InScN$_{2}$ (P$\bar{3}$m1), ordered, space group P$\bar{3}$m1, 25% unlike pairs by r2SCAN+rVV10 => E$_{f}$ -1.08 eV/atom
KSeO4 (P-1) by optB88-vdW (remark: doubtful: it relaxed to a cell whose proportions differ from the given one's by over 8%) => E$_{f}$ -0.98 eV/atom
La$_{2}$AsN (Fd$\bar{3}$m) by rVV10 (remark: doubtful: it includes the strain energy of another functional's geometry) => E$_{f}$ -1.34 eV/atom
La2Sc4As2S (Cm) by GGA-PBEsol => E$_{f}$ -1.06 eV/atom
BaBiPO6 (P312) by RPA@r2SCAN => E$_{f}$ -1.90 eV/atom
YRu2Li3 (P6/mmm) by PET-OMat-S (machine-learned potential) => E$_{f}$ 0.11 eV/atom
CaGaPb (P6$_{3}$/mmc) by WC (remark: doubtful: it includes the strain energy of another functional's geometry) => E$_{f}$ -0.46 eV/atom
CdNbO$_{3}$ (R$\bar{3}$) by HSE (remark: doubtful: it includes the strain energy of another functional's geometry) => E$_{f}$ -2.06 eV/atom
Ga3SbAs4 (P3m1) by GGA-PBEsol => E$_{f}$ -0.08 eV/atom
V5MnOs4 (P4/mmm) by OFR2 (remark: doubtful: it includes the strain energy of another functional's geometry) => E$_{f}$ -0.30 eV/atom
La6In2N (Fm-3m) by HSE (remark: doubtful: it includes the strain energy of another functional's geometry) => E$_{f}$ -0.65 eV/atom
L10-ordered FeAu by RPA@PBEsol (remark: doubtful: it includes the strain energy of another functional's geometry) => E$_{f}$ 0.05 eV/atom